Computed values

| Formula | Space group | Functional | d_NN(Al–Si) [Å] | d_NN(La–Si) [Å] |
|---|---|---|---|---|
| LaAl₃Si | I4mm, No. 107 | DFT (r2SCAN) | 2.55 | 3.25 |